{"formula": "ordered BaZr0.5Hf0.5O3", "sg": "P4/mmm", "xc": "WC", "mean atomic volume [Å³/atom]": 14.5}